## tsumoite (bismuth monotelluride)
r2SCAN+rVV10 results
elastic shear modulus: 19 GPa
modulus of elasticity: 48 GPa

## (112)-oriented tetragonal Al₂BiSb surface (No. 115)
r2SCAN+rVV10 results
surface energy per unit area: 0.7 J/m2